| Formula | Space group | Case | Functional | Remark | Result |
|---|---|---|---|---|---|
| Mg3Hg3Zn2O8 | P4mm | - | r2SCAN meta-GGA | - | DOS within ~0.4 eV of EF 0.062 states/eV per atom |
| Sc3Ti3Ru2Al4 | I4/mmm | - | r2SCAN meta-GGA | - | DOS within ~0.4 eV of EF 0.729 states/eV per atom |
| W2Co6Al3Cu | I4mm | - | HSE06 hybrid DFT | - | DOS within ~0.4 eV of EF 0.347 states/eV per atom |
| LaNi2As2 | Fmmm | - | optB88-vdW | - | DOS within ~0.4 eV of EF 0.585 states/eV per atom |
| SnPbC2Si8 | P1 | - | r2SCAN meta-GGA | - | DOS within ~0.4 eV of EF 0.118 states/eV per atom; highest Γ-point phonon frequency of the simulation cell 791.6 cm-1 |
| FeCo3Al2 | P4/mmm | - | r²SCAN+rVV10 | - | DOS within ~0.4 eV of EF 0.277 states/eV per atom; spin polarization near the Fermi level 17.89 %; maximum local spin moment 3.040 μ_B |
| LaGaAl3 | Fmm2 | - | HSE06 hybrid DFT | - | DOS within ~0.4 eV of EF 0.398 states/eV per atom |
| Sr3TiAl2O9 | P-3m1 | -1% biaxial strain in the (0001) plane | rSCAN | - | DOS within ~0.4 eV of EF 0.535 states/eV per atom |
| HfGeSe4 | I41/a | +2.4% [100] uniaxial strain | r²SCAN+D3(BJ) | - | DOS within ~0.4 eV of EF 0.249 states/eV per atom |
| TaNbTiSnS8 | P-1 | - | vdW-DF-cx | - | DOS within ~0.4 eV of EF 0.423 states/eV per atom |
| Sc2HgAl | P4/mmm | - | GGA-PBEsol | - | DOS within ~0.4 eV of EF 0.744 states/eV per atom; highest Γ-point phonon frequency of the simulation cell 290.6 cm-1 |
| SnGeSi4 | P3m1 | -1.6% [0001] uniaxial strain | SCAN+rVV10 | - | DOS within ~0.4 eV of EF 0.063 states/eV per atom |
| Nb4VCrC2N4 | Cm | +1.5% biaxial strain in the (100) plane | GGA-PBEsol | - | DOS within ~0.4 eV of EF 0.400 states/eV per atom; strain energy per atom 9.556 meV/atom; mean in-plane normal stress in the tension-positive convention 10.01 GPa |
| Ti3V3C4Si2 | P3m1 | with the lattice vectors of Ti3Ta3C4Si2 | rSCAN | - | DOS within ~0.4 eV of EF 0.485 states/eV per atom |
| Rh2Cd3AuZn6 | I4mm | - | HSE06 hybrid DFT | - | DOS within ~0.4 eV of EF 0.251 states/eV per atom |
| ZrSe | Cmcm | - | rev-vdW-DF2 | - | DOS within ~0.4 eV of EF 0.395 states/eV per atom; energy relative to the P-6m2 phase 68.06 meV/atom |
| TaCu2Al | Cmmm | - | LDA (VWN) | - | DOS within ~0.4 eV of EF 0.512 states/eV per atom |
| V3PtS3Se5 | P3m1 | - | vdW-DF2 | - | DOS within ~0.4 eV of EF 0.672 states/eV per atom; spin polarization near the Fermi level 75.68 %; maximum local spin moment 1.231 μ_B |
| InSnBi | F-43m | - | HSE06 hybrid DFT | doubtful | DOS within ~0.4 eV of EF 0.372 states/eV per atom |
| Cu6Ag2Ge | Imm2 | - | r2SCAN meta-GGA | - | DOS within ~0.4 eV of EF 0.281 states/eV per atom; highest Γ-point phonon frequency of the simulation cell 208.8 cm-1; mixing enthalpy with respect to I4/mmm Cu8Ge and I4/mmm Ag8Ge 82.84 meV/atom |
| In2Al4N3As3 | P3m1 | on the lattice of Ga2Al4N3As3 | vdW-DF2 | - | DOS within ~0.4 eV of EF 0.098 states/eV per atom |
| TaVCu6Zn4 | I4/mmm | +3.6% [110]/[001] shear strain | DFT-LDA | - | DOS within ~0.4 eV of EF 0.499 states/eV per atom |
| Mg3Cd3Pt4Au2 | I4/mmm | - | GGA-PBEsol | - | DOS within ~0.4 eV of EF 0.281 states/eV per atom; G_VRH 46.98 GPa; VRH Young's modulus 126.2 GPa; highest Γ-point phonon frequency of the simulation cell 271.1 cm-1; ν_VRH 0.343; polycrystalline longitudinal sound velocity 3.857 km s⁻¹ |
| TaTiVN3 | P3 | - | GGA-PBEsol | - | DOS within ~0.4 eV of EF 0.300 states/eV per atom; G_VRH 167.5 GPa; VRH Young's modulus 420.7 GPa; elastic modulus C11 509.2 GPa; elastic modulus C12 216.6 GPa; elastic modulus C13 123.5 GPa |
| Au3Ga3SSe5 | Cm | - | r2SCAN meta-GGA | - | DOS within ~0.4 eV of EF 0.276 states/eV per atom |
| Hf2MoIn | Cmmm | - | HSE06 hybrid DFT | - | DOS within ~0.4 eV of EF 0.392 states/eV per atom |
| NbWRu6Si4 | I4/mmm | +0.5% [001] uniaxial strain | HISS | - | DOS within ~0.4 eV of EF 0.320 states/eV per atom |
| MgMo2O4 | Fd-3m | at p = 12 GPa | r2SCAN meta-GGA | - | DOS within ~0.4 eV of EF 0.429 states/eV per atom |
| MoWReS5Te | Cm | - | r²SCAN+D3(BJ) | - | DOS within ~0.4 eV of EF 0.314 states/eV per atom; highest Γ-point phonon frequency of the simulation cell 423.0 cm-1; mixing enthalpy with respect to Cm Mo2ReS5Te and Cm W2ReS5Te -7.793 meV/atom |
| NbV3Ni8 | Immm | - | MS-PBEl | - | DOS within ~0.4 eV of EF 0.626 states/eV per atom |
| Mn2GaSi | Cmmm | - | GGA-PBEsol | - | DOS within ~0.4 eV of EF 0.672 states/eV per atom; spin polarization near the Fermi level -47.18 %; maximum local spin moment 1.966 μ_B |
| Ti4ZrS5Se5 | P3m1 | - | MS-PBEl | - | DOS within ~0.4 eV of EF 0.253 states/eV per atom |